the polar Pca2₁ phase of HfO2 with 12.5 cat.% La and compensating vacancies on 3.12% of O sites (+2% biaxial strain relative to the polar phase's (111) plane, lowest-energy orientation for this phase, one Hf28La4O62 SQS cell) was studied in DFT-LDA (remark: not checked against measurements; the best-oriented polar phase is strongly distorted), where its calculated band gap (counting any defect levels) equals 3.86 eV.
Within HSE06 on r²SCAN+rVV10 geometries, Na-doped monoclinic Hf0.5Zr0.5O2 (P21/c) with Na on 6.25% of cation sites and charge-compensating vacancies on 4.69% of O sites (fully relaxed, single Hf15Zr15Na2O61 SQS) (remark: not checked against measurements) is found to have a calculated band gap (counting any defect levels) of 5.19 eV.